Task: estimate the HSE06 result for a (001) slab of orthorhombic ZrP2O7 (space group Pnnm, orthorhombic) (8.2 Å film).
Answer: calculated lowest direct band-gap energy E_dir 3.426 eV

Task: estimate the PBEsol result for the Te_{Se} defect (site 1 of 3) in a sheet of Hf2SSe3 (1 in 18).
Answer: valence band maximum below the vacuum level 5.5 eV

Task: estimate the r2SCAN+rVV10 result for the neutral V_{Sr} defect in monoclinic Sr2MnWO6 (space group P21/c, monoclinic) (40-atom cell) (remark: not the ground state).
Answer: total spin moment per cell 18 μ_B and highest spin moment of any atom 4.093 μ_B

Task: estimate the HSE06 result for monoclinic FePdTe4 (space group P2/m, monoclinic).
Answer: calculated band gap E_g 0.0 eV

Task: estimate the PET-OMAD-S (machine-learned potential) result for monoclinic HgIn4Sb4Te (space group Cm, monoclinic).
Answer: cell volume per atom 35 A^3/atom

Task: estimate the HSE06 result for a neutral Te vacancy (site 1 of 2) in La4AsTe3 (space group R-3m) (32-atom cell).
Answer: density of states within about 0.4 eV of the Fermi energy 0.476 states/eV per atom

Q: What does HSE06 give for the neutral V_{Pt} defect (site 2 of 4) in tetragonal Pt9AuCu2 (space group P4/mmm, tetragonal) (48-atom cell, from the pure elements) (remark: doubtful: it includes the strain energy of another functional's geometry)?
A: The E_f is 1.7 eV.

Task: estimate the MS0 result for a (100) slab of orthorhombic CuCN2 (space group Cmcm, orthorhombic) (5.9 Å film) (remark: doubtful: it includes the strain energy of another functional's geometry).
Answer: surface energy σ 0.2 J/m²

Q: What does HSE06@PBE give for Sr2HfSnO6 (space group I4/m)?
A: The calculated width of the largest electronic gap close to E_F is 5.923 eV and the calculated energy separation between the highest filled and lowest empty states is 5.923 eV.

Q: What does PBEsol give for orthorhombic SrPtCuAl5 (space group Imm2, orthorhombic)?
A: The density of states within about 0.2 eV of the Fermi energy is 0.271 states/eV per atom, the Hill-averaged shear modulus G_H is 54.99 GPa, the Young's modulus E in the Hill approximation is 136.2 GPa, the Poisson's ratio (Voigt–Reuss–Hill average) is 0.239, the polycrystalline longitudinal sound velocity is 5.400 km/s and the transverse sound velocity v_t of the polycrystalline aggregate is 3.163 km/s.

Q: What does HSE06 give for the P_{S} defect (next to 2 Ag and 2 Ga) in monoclinic AgGa2S3I (space group Cm, monoclinic) (1 in 15)?
A: The cell parameter a is 12.98 Å, the unit cell dimension b is 3.737 Å, the length of lattice vector c is 7.344 Å, the mean distance between the dopant and its 4 nearest neighbours is 2.390 Å and the relative change in volume per atom is 0.149 %.

Task: estimate the HSE06 result for the Mg_{Na} defect in cubic NaInGe (space group F-43m, cubic) (1 in 8).
Answer: density of states within about 0.4 eV of the Fermi energy 0.134 states/eV per atom

Task: estimate the PBEsol result for the Ru_{Fe} defect in hexagonal Ta3FeS6 (space group P6322, hexagonal) (1 in 4).
Answer: cell parameter a 5.669 Å, length of lattice vector c 11.53 Å, mean distance between the dopant and its 6 nearest neighbours 2.356 Å and relative change in volume per atom 1.111 %

Q: What does optB88-vdW give for tetragonal ZrIrGa5 (space group P4/mmm, tetragonal)?
A: The density of states within about 0.4 eV of the Fermi energy is 0.379 states/eV per atom.

Task: estimate the MACE-MPA-0 (machine-learned potential) result for a neutral Ti vacancy (next to 10 Al and 2 Ti) in Ti3TaPt2Al6 (space group Imm2) (24-atom cell, from the pure elements).
Answer: E_f 2.2 eV

Task: estimate the HISS+SOC result for a (001) slab of monoclinic LaScO3 (space group P21/m, monoclinic) (6.4 Å film) (remark: doubtful: it includes the strain energy of another functional's geometry).
Answer: surface energy σ 0.7 J/m²

Task: estimate the r2SCAN result for the Ni_{Ge} defect in alpha-cristobalite GeO2 (1 in 8).
Answer: total spin moment per cell 4 μ_B and highest spin moment of any atom 2.096 μ_B

Q: What does mBEEF give for the Se_{Te} defect (next to 4 Cd) in orthorhombic Cd3HgTe4 (space group Amm2, orthorhombic) (1 in 16) (remark: doubtful: it includes the strain energy of another functional's geometry)?
A: The ΔE_sub is -0.2 eV.

Q: What does PBEsol give for a (100) slab of orthorhombic Ca2GeP2 (space group Cmc21, orthorhombic) (3.8 Å film)?
A: The surface energy σ is 0.7 J/m².

Task: estimate the HSE06 result for Fe4Pt4Pd2Mn5Ni (space group P2/m) (remark: not the ground state).
Answer: calculated band gap E_g 0.0 eV

Task: estimate the PBEsol0 result for tetragonal NaTlCl4 (space group I41/a, tetragonal).
Answer: calculated band gap E_g 4.0 eV

Q: What does HSE06 give for the Ba_{La} defect in orthorhombic LaCuHf2N4 (space group Cmcm, orthorhombic) (1 in 6)?
A: The calculated width of the largest electronic gap close to E_F is 0.922 eV and the calculated energy separation between the highest filled and lowest empty states is 0.000 eV.

Q: What does r2SCAN+SOC give for the (111) surface of ceria (CeO2) (space group Fm-3m) (15.6 Å film)?
A: The surface energy σ is 0.9 J/m².
As measured, CeO2 (Fm-3m) has a mean surface energy of 1.16 J/m² (surface enthalpy, anhydrous surface, averaged over facets, calorimetry on nanoparticles).

Task: estimate the HSE06 result for a (100) slab of monoclinic NaAgF2 (space group C2/m, monoclinic) (13.6 Å film).
Answer: surface energy σ 0.2 J/m²

Task: estimate the PBEsol result for orthorhombic Ti2PtSiGe (space group Pmc21, orthorhombic).
Answer: polycrystalline longitudinal sound velocity 5.830 km/s, transverse sound velocity v_t of the polycrystalline aggregate 3.264 km/s and elastic Debye temperature θ_D 439.0 K

Q: What does r2SCAN+SOC give for Hf3AlN2 (space group P63/mmc)?
A: The density of states within about 0.4 eV of the Fermi energy is 0.339 states/eV per atom.

Task: estimate the SG4 result for the neutral V_{Sc} defect in monoclinic ScHf2ZrN4 (space group P2/m, monoclinic) (32-atom cell).
Answer: density of states within about 0.4 eV of the Fermi energy 0.249 states/eV per atom

Q: What does SG4 give for the Pb_{Sn} defect in tetragonal CdGa2SnAs4 (space group I-42m, tetragonal) (1 in 5) (remark: doubtful: it includes the strain energy of another functional's geometry)?
A: The ΔE_sub is 0.8 eV.

Q: What does HSE06 give for rhombohedral PrAlO3?
A: The highest spin moment of any atom is 1.918 μ_B.

Q: What does r2SCAN+SOC give for Si substituting for Al in ZrCu4Al (space group F-43m) (1 in 4)?
A: The ΔE_sub is 1.1 eV.

Q: What does PBEsol give for monoclinic Ca2AuP (space group Cm, monoclinic) (remark: doubtful: it relaxed to a cell whose proportions differ from the given one's by over 8%)?
A: The Hill-averaged shear modulus G_H is 18.95 GPa, the Young's modulus E in the Hill approximation is 49.44 GPa, the Poisson's ratio (Voigt–Reuss–Hill average) is 0.305, the polycrystalline longitudinal sound velocity is 3.698 km/s, the transverse sound velocity v_t of the polycrystalline aggregate is 1.960 km/s and the elastic Debye temperature θ_D is 220.4 K.

Task: estimate the rVV10 result for monoclinic SbTe5 (space group P2/m, monoclinic).
Answer: density of states within about 0.4 eV of the Fermi energy 0.452 states/eV per atom